With detailed balance with unit sticking on optB88-vdW//rev-vdW-DF2, we obtain for SiH2F2 on the Si-terminated PtSi(011) surface (axes b < a < c) (remark: the same calculation in rev-vdW-DF2 missed its lab check on binding energies) a log₁₀ of the desorption rate coefficient in s⁻¹ at 200 °C of 12.3, a log₁₀ of the desorption rate coefficient in s⁻¹ at 300 °C of 12.6 and a log₁₀ of the desorption rate coefficient in s⁻¹ at 400 °C of 12.9.
With detailed balance with unit sticking on RPBE//rev-vdW-DF2, we obtain for CH2CCH2 adsorbed on Ru(10-11) (remark: the same calculation in rev-vdW-DF2 missed its lab check on binding energies) a log₁₀ of the desorption rate coefficient in s⁻¹ at 200 °C of -0.4, a log₁₀ of the desorption rate coefficient in s⁻¹ at 300 °C of 2.8 and a log₁₀ of the desorption rate coefficient in s⁻¹ at 400 °C of 5.0.
Calculations on CH2NH adsorbate on the silicon-terminated (112) face of tetragonal-phase WSi2 with detailed balance with unit sticking on optB88-vdW//rev-vdW-DF2 (remark: the same calculation in rev-vdW-DF2 missed its lab check on binding energies) yield a log₁₀ of the desorption rate coefficient in s⁻¹ at 200 °C of -1.2, a log₁₀ of the desorption rate coefficient in s⁻¹ at 300 °C of 2.0 and a log₁₀ of the desorption rate coefficient in s⁻¹ at 400 °C of 4.3.
Calculations on AlH2Cl on Al/Ni-terminated NiAl(110) with detailed balance with unit sticking on rev-vdW-DF2 (remark: this method missed its lab check on binding energies) yield a log₁₀ of the desorption rate coefficient in s⁻¹ at 200 °C of -3.4, a log₁₀ of the desorption rate coefficient in s⁻¹ at 300 °C of 0.1 and a log₁₀ of the desorption rate coefficient in s⁻¹ at 400 °C of 2.5.
Calculations on EtCpH adsorbed on Si-terminated CoSi2(111) (EtCpH: 1-ethylcyclopentadiene) with detailed balance with unit sticking on r²SCAN+rVV10//rev-vdW-DF2 (remark: the same calculation in rev-vdW-DF2 missed its lab check on binding energies) yield a log₁₀ of the desorption rate coefficient in s⁻¹ at 200 °C of 4.3, a log₁₀ of the desorption rate coefficient in s⁻¹ at 300 °C of 6.9 and a log₁₀ of the desorption rate coefficient in s⁻¹ at 400 °C of 8.7.
With detailed balance with unit sticking on r²SCAN+rVV10//rev-vdW-DF2, we obtain for NiF2 on Ni/Si-terminated NiSi(111) (remark: the same calculation in rev-vdW-DF2 missed its lab check on binding energies; some starts fell apart, so it may be short-lived) a log₁₀ of the desorption rate coefficient in s⁻¹ at 200 °C of -28.7, a log₁₀ of the desorption rate coefficient in s⁻¹ at 300 °C of -20.8 and a log₁₀ of the desorption rate coefficient in s⁻¹ at 400 °C of -15.2.
Calculations on NO on Ni-terminated δ-Ni2Si(100), axes b < a < c with detailed balance with unit sticking on r²SCAN+rVV10//rev-vdW-DF2 (remark: the same calculation in rev-vdW-DF2 missed its lab check on binding energies) yield a log₁₀ of the desorption rate coefficient in s⁻¹ at 200 °C of -6.8, a log₁₀ of the desorption rate coefficient in s⁻¹ at 300 °C of -2.9 and a log₁₀ of the desorption rate coefficient in s⁻¹ at 400 °C of -0.2.
Calculations on SiH4 on Ni(111) with detailed balance with unit sticking on rev-vdW-DF2 (remark: this method missed its lab check on binding energies; some starts fell apart, so it may be short-lived) yield a log₁₀ of the desorption rate coefficient in s⁻¹ at 200 °C of -5.1, a log₁₀ of the desorption rate coefficient in s⁻¹ at 300 °C of -1.7 and a log₁₀ of the desorption rate coefficient in s⁻¹ at 400 °C of 0.7.
With detailed balance with unit sticking on rev-vdW-DF2, we obtain for Al(C2H5)I2 adsorbed on the Al-terminated Al3Ta(110) surface (remark: this method missed its lab check on binding energies) a log₁₀ of the desorption rate coefficient in s⁻¹ at 200 °C of -5.1, a log₁₀ of the desorption rate coefficient in s⁻¹ at 300 °C of -1.1 and a log₁₀ of the desorption rate coefficient in s⁻¹ at 400 °C of 1.7.
With detailed balance with unit sticking on rev-vdW-DF2, we obtain for CH3CH2CH3 adsorbed on Ir(211) (remark: this method missed its lab check on binding energies) a log₁₀ of the desorption rate coefficient in s⁻¹ at 200 °C of 9.9, a log₁₀ of the desorption rate coefficient in s⁻¹ at 300 °C of 10.8 and a log₁₀ of the desorption rate coefficient in s⁻¹ at 400 °C of 11.4.
Calculations on HN(CH3)2 adsorbed on the Si-terminated NbSi2(10-12) surface with detailed balance with unit sticking on optB88-vdW//rev-vdW-DF2 (remark: the same calculation in rev-vdW-DF2 missed its lab check on binding energies) yield a log₁₀ of the desorption rate coefficient in s⁻¹ at 200 °C of 5.2, a log₁₀ of the desorption rate coefficient in s⁻¹ at 300 °C of 7.1 and a log₁₀ of the desorption rate coefficient in s⁻¹ at 400 °C of 8.5.
Calculations on C2H6 on Cu(111) with detailed balance with unit sticking on rev-vdW-DF2 (remark: this method missed its lab check on binding energies) yield a log₁₀ of the desorption rate coefficient in s⁻¹ at 200 °C of 11.8, a log₁₀ of the desorption rate coefficient in s⁻¹ at 300 °C of 12.0 and a log₁₀ of the desorption rate coefficient in s⁻¹ at 400 °C of 12.1.
Calculations on MoOCl3 adsorbed on the Si-terminated Mo5Si3(110) surface with detailed balance with unit sticking on r²SCAN+rVV10//rev-vdW-DF2 (remark: the same calculation in rev-vdW-DF2 missed its lab check on binding energies; a bond is so stretched that an adsorbate may be little more than its pieces) yield a log₁₀ of the desorption rate coefficient in s⁻¹ at 200 °C of -17.6, a log₁₀ of the desorption rate coefficient in s⁻¹ at 300 °C of -11.2 and a log₁₀ of the desorption rate coefficient in s⁻¹ at 400 °C of -6.6.
With detailed balance with unit sticking on optB88-vdW//rev-vdW-DF2, we obtain for AlBr2Cl on Al/Sc-terminated Al3Sc(111) (remark: the same calculation in rev-vdW-DF2 missed its lab check on binding energies) a log₁₀ of the desorption rate coefficient in s⁻¹ at 200 °C of -4.4, a log₁₀ of the desorption rate coefficient in s⁻¹ at 300 °C of -0.8 and a log₁₀ of the desorption rate coefficient in s⁻¹ at 400 °C of 1.7.
Calculations on O2 on the Si-terminated IrSi(011) surface (axes b < a < c) with detailed balance with unit sticking on rev-vdW-DF2 (remark: this method missed its lab check on binding energies; some starts fell apart, so it may be short-lived) yield a log₁₀ of the desorption rate coefficient in s⁻¹ at 200 °C of -6.8, a log₁₀ of the desorption rate coefficient in s⁻¹ at 300 °C of -2.8 and a log₁₀ of the desorption rate coefficient in s⁻¹ at 400 °C of 0.0.
Calculations on CH4 adsorbed on Rh(211) with detailed balance with unit sticking on optB88-vdW//rev-vdW-DF2 (remark: the same calculation in rev-vdW-DF2 missed its lab check on binding energies) yield a log₁₀ of the desorption rate coefficient in s⁻¹ at 200 °C of 11.1, a log₁₀ of the desorption rate coefficient in s⁻¹ at 300 °C of 11.4 and a log₁₀ of the desorption rate coefficient in s⁻¹ at 400 °C of 11.6.
Calculations on MoF4 on Mo(110) with detailed balance with unit sticking on optB88-vdW//rev-vdW-DF2 (remark: the same calculation in rev-vdW-DF2 missed its lab check on binding energies) yield a log₁₀ of the desorption rate coefficient in s⁻¹ at 200 °C of -26.2, a log₁₀ of the desorption rate coefficient in s⁻¹ at 300 °C of -18.3 and a log₁₀ of the desorption rate coefficient in s⁻¹ at 400 °C of -12.8.
With detailed balance with unit sticking on r²SCAN+rVV10//rev-vdW-DF2, we obtain for IrCp(CO)2 adsorbed on Al/Ir-terminated IrAl(110) (remark: the same calculation in rev-vdW-DF2 missed its lab check on binding energies) a log₁₀ of the desorption rate coefficient in s⁻¹ at 200 °C of -15.7, a log₁₀ of the desorption rate coefficient in s⁻¹ at 300 °C of -9.7 and a log₁₀ of the desorption rate coefficient in s⁻¹ at 400 °C of -5.5.
With detailed balance with unit sticking on optB88-vdW//rev-vdW-DF2, we obtain for the SiCl3F/TiSi2(021) adsorption system (C49 phase, Si outermost layer, axes ordered a < c < b) (remark: the same calculation in rev-vdW-DF2 missed its lab check on binding energies) a log₁₀ of the desorption rate coefficient in s⁻¹ at 200 °C of 12.0, a log₁₀ of the desorption rate coefficient in s⁻¹ at 300 °C of 12.6 and a log₁₀ of the desorption rate coefficient in s⁻¹ at 400 °C of 13.0.
With detailed balance with unit sticking on optB88-vdW//rev-vdW-DF2, we obtain for CH3CHCO on Co(0001) (remark: the same calculation in rev-vdW-DF2 missed its lab check on binding energies) a log₁₀ of the desorption rate coefficient in s⁻¹ at 200 °C of 1.7, a log₁₀ of the desorption rate coefficient in s⁻¹ at 300 °C of 4.5 and a log₁₀ of the desorption rate coefficient in s⁻¹ at 400 °C of 6.5.
With detailed balance with unit sticking on rev-vdW-DF2, we obtain for SiI3N(CH3)2 adsorbed on Si-terminated hexagonal MoSi2(10-11) (remark: this method missed its lab check on binding energies) a log₁₀ of the desorption rate coefficient in s⁻¹ at 200 °C of 10.0, a log₁₀ of the desorption rate coefficient in s⁻¹ at 300 °C of 11.4 and a log₁₀ of the desorption rate coefficient in s⁻¹ at 400 °C of 12.4.
With detailed balance with unit sticking on rev-vdW-DF2, we obtain for CH3C(CH3)NH adsorbed on Si-terminated Mo3Si(110) (remark: this method missed its lab check on binding energies) a log₁₀ of the desorption rate coefficient in s⁻¹ at 200 °C of 4.6, a log₁₀ of the desorption rate coefficient in s⁻¹ at 300 °C of 7.0 and a log₁₀ of the desorption rate coefficient in s⁻¹ at 400 °C of 8.7.
With detailed balance with unit sticking on optB88-vdW//rev-vdW-DF2, we obtain for SiH3N(CH3)2 adsorbed on Si-terminated ZrSi2(021) (axes c < a < b) (remark: the same calculation in rev-vdW-DF2 missed its lab check on binding energies) a log₁₀ of the desorption rate coefficient in s⁻¹ at 200 °C of 8.4, a log₁₀ of the desorption rate coefficient in s⁻¹ at 300 °C of 10.2 and a log₁₀ of the desorption rate coefficient in s⁻¹ at 400 °C of 11.4.
Calculations on CH3OH adsorbed on W(110) with detailed balance with unit sticking on optB88-vdW//rev-vdW-DF2 (remark: the same calculation in rev-vdW-DF2 missed its lab check on binding energies) yield a log₁₀ of the desorption rate coefficient in s⁻¹ at 200 °C of 7.0, a log₁₀ of the desorption rate coefficient in s⁻¹ at 300 °C of 8.5 and a log₁₀ of the desorption rate coefficient in s⁻¹ at 400 °C of 9.6.
Calculations on SiClI3 adsorbed on the Si-terminated TaSi2(10-12) surface with detailed balance with unit sticking on r²SCAN+rVV10//rev-vdW-DF2 (remark: the same calculation in rev-vdW-DF2 missed its lab check on binding energies) yield a log₁₀ of the desorption rate coefficient in s⁻¹ at 200 °C of 10.5, a log₁₀ of the desorption rate coefficient in s⁻¹ at 300 °C of 11.6 and a log₁₀ of the desorption rate coefficient in s⁻¹ at 400 °C of 12.4.
Calculations on SiClF3* on the Si-terminated RhSi(011) surface (MnP structure type, axes b < a < c) with detailed balance with unit sticking on optB88-vdW//rev-vdW-DF2 (remark: the same calculation in rev-vdW-DF2 missed its lab check on binding energies) yield a log₁₀ of the desorption rate coefficient in s⁻¹ at 200 °C of 12.0, a log₁₀ of the desorption rate coefficient in s⁻¹ at 300 °C of 12.5 and a log₁₀ of the desorption rate coefficient in s⁻¹ at 400 °C of 12.8.
Calculations on atomic F adsorbed on Mo/N-terminated β-Mo2N(001) with detailed balance with unit sticking on RPBE//rev-vdW-DF2 (remark: the same calculation in rev-vdW-DF2 missed its lab check on binding energies) yield a log₁₀ of the desorption rate coefficient in s⁻¹ at 200 °C of -37.1, a log₁₀ of the desorption rate coefficient in s⁻¹ at 300 °C of -28.1 and a log₁₀ of the desorption rate coefficient in s⁻¹ at 400 °C of -21.8.
Calculations on TiCl3 adsorbed on Al-terminated γ-TiAl(110) with detailed balance with unit sticking on RPBE//rev-vdW-DF2 (remark: the same calculation in rev-vdW-DF2 missed its lab check on binding energies; may include the slab's own magnetism) yield a log₁₀ of the desorption rate coefficient in s⁻¹ at 200 °C of -0.3, a log₁₀ of the desorption rate coefficient in s⁻¹ at 300 °C of 2.8 and a log₁₀ of the desorption rate coefficient in s⁻¹ at 400 °C of 4.9.
With detailed balance with unit sticking on rev-vdW-DF2, we obtain for Al(N(CH3)2)Cl2 adsorbed on Al/Co-terminated CoAl(110) (remark: this method missed its lab check on binding energies; some starts fell apart, so it may be short-lived) a log₁₀ of the desorption rate coefficient in s⁻¹ at 200 °C of -5.8, a log₁₀ of the desorption rate coefficient in s⁻¹ at 300 °C of -1.7 and a log₁₀ of the desorption rate coefficient in s⁻¹ at 400 °C of 1.2.
Calculations on CH3C(CH2)NH2 adsorbed on Al-terminated theta-CuAl2(001) with detailed balance with unit sticking on optB88-vdW//rev-vdW-DF2 (remark: the same calculation in rev-vdW-DF2 missed its lab check on binding energies) yield a log₁₀ of the desorption rate coefficient in s⁻¹ at 200 °C of -0.7, a log₁₀ of the desorption rate coefficient in s⁻¹ at 300 °C of 2.7 and a log₁₀ of the desorption rate coefficient in s⁻¹ at 400 °C of 5.1.
Calculations on SiCl3OCH(CH3)2 on Si/Ti-terminated Ti5Si3(0001) with detailed balance with unit sticking on rev-vdW-DF2 (remark: this method missed its lab check on binding energies; the program warned about an electronic state; some starts fell apart, so it may be short-lived) yield a log₁₀ of the desorption rate coefficient in s⁻¹ at 200 °C of -8.8, a log₁₀ of the desorption rate coefficient in s⁻¹ at 300 °C of -4.2 and a log₁₀ of the desorption rate coefficient in s⁻¹ at 400 °C of -1.0.
With detailed balance with unit sticking on optB88-vdW//rev-vdW-DF2, we obtain for CoF2 on Co/Si-terminated CoSi(100) (remark: the same calculation in rev-vdW-DF2 missed its lab check on binding energies; some starts fell apart, so it may be short-lived) a log₁₀ of the desorption rate coefficient in s⁻¹ at 200 °C of -14.7, a log₁₀ of the desorption rate coefficient in s⁻¹ at 300 °C of -9.1 and a log₁₀ of the desorption rate coefficient in s⁻¹ at 400 °C of -5.2.